AlB2-type CrB2, Ti incorporated on the Cr sublattice, 1 in 8
functional: PBEsol+DMFT
maximum dynamically screened moment of a d shell in the paramagnetic state: 1.140 μB
maximum instantaneous local moment of a d shell: 2.176 μB